Computed values

Task: estimate the ωB97M-V/SMD//B3LYP-D4 result for Si-H cleavage by OH⁻(aq) in Si(SiH3)3-H (cluster model for Si) (extra explicit waters: 6, etchant: 1 M, mechanism: associative, path: alternative to the lowest found) (remark: this method missed its lab check).
Answer: Gibbs energy of activation at 25 °C taken as the largest increase from the reactants or any preceding minimum 81.4 kJ mol⁻¹

Task: estimate the ωB97M-V/SMD//B3LYP-D4 result for NH2O⁻-mediated Ge–Si bond scission in the SiGe model cluster GeH2(OH)-SiH3 in water (associative pathway, 3 additional explicit waters, etchant concentration 1 mol/L) (remark: this method missed its lab check; ωB97M-V's barriers for Ge and SiGe are far above those from measured etch rates).
Answer: Gibbs energy of activation at 25 °C taken as the largest increase from the reactants or any preceding minimum 81.1 kJ mol⁻¹, lg(k/s⁻¹) per bond from Eyring theory at 25 °C and c(etchant) = 1 mol/L -1.4 and base-10 logarithm of the second-order rate constant per bond in L/(mol·s) from the Eyring equation at 25 °C and infinite dilution -1.4

Q: What does PBE0-D3(BJ)/SMD//B3LYP-D4 give for the aqueous etch step in which H3PO4 plus H3O⁺ breaks the Si-O bond of SiF3-OH (microsolvated by 3 additional H2O, c(preassociated etchant) = 1 mol/L, associative path) (remark: this method missed its lab check)?
A: The Gibbs energy of activation at 25 °C taken as the largest increase from the reactants or any preceding minimum is 56.2 kJ mol⁻¹ and the common logarithm of the transition-state theory (TST) rate per bond per second with 1 molar pre-associated etchant at 25 °C is 3.0.

Task: estimate the LC-ωPBE-D3(BJ)/SMD//B3LYP-D4 result for Hf–N bond cleavage in Hf(OH)3-NHHf(OH)3 (a cluster model of an oxidized hafnium nitride surface) by OH⁻ in aqueous solution (3 additional explicit water molecules, 1 M etchant, hydrolysis) (remark: this method missed its lab check; the metal has fewer neighbors than in many solids, so may react far more easily than its film; the metal may hold too few waters; ωB97M-V's barriers on metals are below measured ones; forms with a further bridge, which can be much lower, were left out).
Answer: Gibbs energy of activation at 25 °C taken as the largest increase from the reactants or any preceding minimum 63.0 kJ mol⁻¹ and lg(k/s⁻¹) per bond from Eyring theory at 25 °C and c(etchant) = 1 mol/L 1.7

Q: What does ωB97M-V/C-PCM//B3LYP-D4 give for the Si-Si bond of SiF-Si at a corner of an H-terminated ten-atom silicon cluster (a (111) surface model), oxidized by the ClO⁻ anion in water (alternative to the lowest reaction path found, via single-step oxidation, 3 extra explicit waters, c(etchant) = 1 mol/L) (remark: this method missed its lab check; rough, as a constrained structure stands in for a saddle; only the oxidant's O transfer was searched, and its Cl transfer may be much faster)?
A: The Gibbs energy of activation at 25 °C taken as the largest increase from the reactants or any preceding minimum is 50.3 kJ mol⁻¹.

Task: estimate the r2SCAN-D4/SMD//B3LYP-D4 result for the aqueous cleavage of the Si-Ge bond of Si(OH)-Ge at a corner of a ten-atom cage cut from silicon and capped with H, as on a (111) face, with Si elsewhere (a cluster model of SiGe) by OH⁻ (3 additional explicit water molecules, 1 M etchant, direct pathway without adduct formation) (remark: this method missed its lab check; ωB97M-V's barriers for Ge and SiGe are far above those from measured etch rates).
Answer: Gibbs energy of activation at 25 °C taken as the largest increase from the reactants or any preceding minimum 64.0 kJ mol⁻¹ and lg(k/s⁻¹) per bond from Eyring theory at 25 °C and c(etchant) = 1 mol/L 1.6

Task: estimate the PBE0-D3(BJ)/SMD//B3LYP-D4 result for the aqueous oxidation of the Si-Ge bond of SiH2-Ge on an edge of a ten-atom cage cut from silicon and capped with H, as on a (100) face, with Si elsewhere (a cluster model of SiGe) by peracetic acid (with 3 more explicit water molecules and 1 mol dm⁻³ etchant, oxidation in more than one step, not the most favourable route found) (remark: this method missed its lab check; ωB97M-V's barriers for Ge and SiGe are far above those from measured etch rates).
Answer: Gibbs energy of activation at 25 °C taken as the largest increase from the reactants or any preceding minimum 101.9 kJ mol⁻¹

Task: estimate the LC-ωPBE-D3(BJ)/SMD//B3LYP-D4 result for acid hydrolysis of the Si–O bond in the SiO2 cluster model Si(OSiH3)(OH)2-OSiH3 by aqueous H3O⁺ (associative pathway, 2 additional explicit waters, etchant concentration 1 mol/L) (remark: this method missed its lab check; probably too high, as the hydronium must stay beside the bond).
Answer: Gibbs energy of activation at 25 °C taken as the largest increase from the reactants or any preceding minimum 85.8 kJ mol⁻¹ and lg(k/s⁻¹) per bond from Eyring theory at 25 °C and c(etchant) = 1 mol/L -2.2

Q: What does ωB97M-V/SMD//B3LYP-D4 give for hydrolytic cleavage of the indium–nitrogen bond of the InN model compound In(NH2)2(NH3)-NHIn(NH2)2(NH3) by H2O in an aqueous medium (hydrolytic cleavage in neat water with 3 additional explicit waters) (remark: this method missed its lab check; the metal has fewer neighbors than in many solids, so may react far more easily than its film; the metal may hold too few waters; ωB97M-V's barriers on metals are below measured ones; forms with a further bridge, which can be much lower, were left out)?
A: The Gibbs energy of activation at 25 °C taken as the largest increase from the reactants or any preceding minimum is 42.7 kJ mol⁻¹ and the lg(k/s⁻¹) per bond from Eyring theory in pure H2O at 25 °C is 5.3.

Q: What does LC-ωPBE-D3(BJ)/SMD//B3LYP-D4 give for the aqueous reaction Sc(OH)2(H2O)-OSi(OH)3 + H3PO4 (Sc–O cleavage, Sc silicate cluster model) (explicit solvation by 3 extra H2O, etchant conc. 1 M, alternate mechanism to the lowest found, via initial addition of the new ligand to the metal) (remark: this method missed its lab check; the metal has fewer neighbors than in many solids, so may react far more easily than its film; the metal may hold too few waters; ωB97M-V's barriers on metals are below measured ones; forms with a further bridge, which can be much lower, were left out)?
A: The Gibbs energy of activation at 25 °C taken as the largest increase from the reactants or any preceding minimum is 63.6 kJ mol⁻¹.

Q: What does r2SCAN-D4/SMD//B3LYP-D4 give for the aqueous cleavage of the Ge-Si bond of GeH(OH)2-SiH3 (a cluster model of SiGe) by acid hydrolysis with H3O⁺ (3 further explicit waters, etchant at 1 mol/L, an alternative to the lowest path found, direct path with no adduct) (remark: this method missed its lab check; probably too high, as the hydronium must stay beside the bond; ωB97M-V's barriers for Ge and SiGe are far above those from measured etch rates)?
A: The Gibbs energy of activation at 25 °C taken as the largest increase from the reactants or any preceding minimum is 196.2 kJ mol⁻¹.

Q: What does r2SCAN-D4/SMD//B3LYP-D4 give for the cleavage of the Si–O bond by H3PO4 in water for the SiH(GeH3)2-OH cluster model of SiGe (extra explicit waters: 3, etchant: 1 M, mechanism: associative, path: alternative to the lowest found) (remark: this method missed its lab check; rough, as a constrained structure stands in for a saddle)?
A: The Gibbs energy of activation at 25 °C taken as the largest increase from the reactants or any preceding minimum is 61.7 kJ mol⁻¹.